Computed values

AgO2F6 (space group P-1, No. 2), under an applied pressure of 1 GPa by rVV10 => softest optical mode frequency at q = 0 (negative if unstable) 86.23 cm⁻¹
Ga2Cu2STe3 (space group C2, No. 5), (001) biaxial strain, ε = +2% by r²SCAN => softest optical mode frequency at q = 0 (negative if unstable) 64.41 cm⁻¹
Ni4Sr3BaSi4 (space group I4mm, No. 107) by PBEsol+DMFT => calculated VBM–CBM gap 0.0 eV
Ge5Si2C (space group Cmm2), at 4 GPa by PET-OMat-S (machine-learned potential) => volume 19 A^3/atom
VTi2CN2 (space group Cm, No. 8) by PET-OMat-S (machine-learned potential) => volume 10 A^3/atom
Zn10TiZr (space group C2/m, No. 12) by rVV10 => density of states within about 0.4 eV of the Fermi energy 0.427 states/eV per atom
Si3GeC6 (space group Cm), -1.5% biaxial strain in the (100) plane by HSE06 => lattice parameter along the a axis 15.69 angstrom, cell length b 2.982 angstrom, c-axis lattice parameter 4.344 angstrom, ρ_calc 3.889 g/cm^3, avg. NN distance rNN 1.721 angstrom, shortest bond length from C to its first coordination sphere 1.606 angstrom
Sn3Si5 (space group R3m, No. 160) by HSE06 => calculated minimum vertical band gap 0.578 eV
TiHf3O8 (space group C2/m, No. 12), -2.4% biaxial strain in (001), no Poisson relaxation by PBEsol => calculated minimum vertical band gap 2.814 eV
ZrTeH2 (space group R3m, No. 160) by AM05 => volume 14 A^3/atom
CoLa6O12 (space group R-3, No. 148) by SevenNet-l3i5 (machine-learned potential) (remark: without LO-TO splitting) => highest phonon wavenumber at q = 0 (without LO–TO splitting) 512 cm⁻¹
Sc4CS3 (space group Cmmm, No. 65) by PBEsol (remark: without LO-TO splitting) => highest phonon wavenumber at q = 0 (without LO–TO splitting) 470 cm⁻¹
La2N (space group P4/mmm, No. 123), cell parameters taken from La2O by PBEsol => density of states within about 0.2 eV of the Fermi energy 0.710 states/eV per atom, average band velocity magnitude at EF 5.060 10⁵ m/s, direction-averaged ωp 5.348 eV, ab-plane unscreened plasma frequency 5.375 eV, Drude plasma energy ħω_p along the c axis 5.293 eV, direction-averaged ρλ 10.76 10⁻¹⁶ Ω m²
AlBiO3 (space group Amm2, No. 38) by LDA => calculated VBM–CBM gap 2.4 eV
Ba2H3Br (space group P-3m1, No. 164) by SOGGA => static dielectric constant 11
BiCo4In4Sb3 (space group P-43m, No. 215), +2% [110] uniaxial strain by rVV10 => density of states within about 0.4 eV of the Fermi energy 0.769 states/eV per atom
Sn2CGe (space group R3m, No. 160) by r²SCAN => volume 22 A^3/atom
ZnGa2 (space group C2/m, No. 12) by HISS+SOC => calculated VBM–CBM gap 0.0 eV
CaLaZn4 (space group F-43m) by PET-OMat-S (machine-learned potential) => aggregate compressional wave velocity VP 3.644 km s⁻¹, polycrystalline transverse sound velocity 1.957 km s⁻¹, elastic Debye temperature θD 236.2 K
PN2Cl5 (space group P1) by rVV10 (remark: doubtful) => harmonic average of the effective mass of holes over crystal directions 4.331 m_e
CuAu-I AlGaAs2 by SCAN+rVV10 => volume 23 A^3/atom
Pd4Mo (space group I4/m, No. 87), (001) biaxial strain, ε = +2% by r²SCAN => density of states within about 0.2 eV of the Fermi energy 0.772 states/eV per atom, total energy per atom referenced to zero strain 7.659 meV/atom, half-trace of the in-plane stress tensor (compression negative) 3.918 GPa
tetragonal rutile stannic oxide by GW (G₀W₀@r2SCAN) => calculated VBM–CBM gap 2.9 eV; vs lab value: band gap 3.6 eV (bulk)
YAl2 (space group P6/mmm) by PET-OMat-S (machine-learned potential) => volume 21 A^3/atom